Q: What does r2SCAN with HSE06 band edges give for Sc substituting for Al in ordered AlSb0.125As0.875 [F-43m, #216] (an ordered alloy, on the 16e site with 4 As neighbours at a mean 2.48 Å)?
A: The single stable charge state of the dopant is 0.00 e.